Calculated properties

- FeCo7 (Fm-3m), -2% biaxial strain in the (001) plane: PBEsol near-Fermi-level density of states (DOS, window half-width ≈ 0.2 eV) 1.085 states/eV per atom, spin polarization near EF -63.47 %, maximum spin magnetic moment on a single atom 2.454 μB, magnetocrystalline anisotropy energy (MAE, easy axis positive) 0.001 meV atom⁻¹, MAE per unit volume (positive for easy-axis anisotropy) 0.021 MJ/m³, atomic orbital magnetic moment (most magnetic element) 0.047 μB
- triclinic C₁₀H₁₂N₂O₈S₂ (P1̄, #2), +2% biaxial strain in the (001) plane: HSE06+D3 d_max from H to its first coordination shell 1.081 Å
- CsK2AsO4 (I-42m), -1% uniaxial strain along [110]: r2SCAN strain energy per atom 0.099 meV atom⁻¹, uniaxial stress σ (positive in tension) -0.150 GPa
- rhombohedral GaLa₂Te (R3̄m, #166): PET-MAD-S 1.6 (machine-learned potential) (remark: without LO-TO splitting) top zone-centre optical mode 122 1/cm
- tetragonal Ru₃WAl₂Ti₂ (P4mm, #99): SevenNet-0 (machine-learned potential) compression modulus 200 GPa
- In3GaP3Bi (Cm): PBEsol shear modulus (VRH average) 25.34 GPa, Young's modulus E in the Hill approximation 66.24 GPa, Poisson's ratio (Hill) 0.307, polycrystalline longitudinal sound velocity 4.034 km s⁻¹, vt (polycrystal) 2.129 km s⁻¹, Debye temperature from elastic constants 237.4 K
- rhombohedral PbMnTl₄F₁₂ (R3̄m, #166), at 6 GPa: PBEsol mean atomic volume 15 Å³ per atom
- trigonal ZrSc₂Ba₃O₉ (P3̄m1, #164): MACE-MPA-0 (machine-learned potential) lowest optical phonon frequency at Γ (imaginary shown as negative) 76.35 1/cm
- AgC2N3 (Pnma), -3% biaxial strain in the (001) plane: HSE06 theoretical electronic band gap 4.6 eV
- cubic Pt₃Ir (Pm3̄m, #221): PBEsol mean atomic volume 15 Å³ per atom
- monoclinic LiH₄PCO₃ (P2₁/c, #14), +2.4% uniaxial strain along [010]: r2SCANh theoretical minimum vertical band gap 7.503 eV
- cubic MgLi₃O (Pm3̄m, #221): r2SCAN compression modulus 37 GPa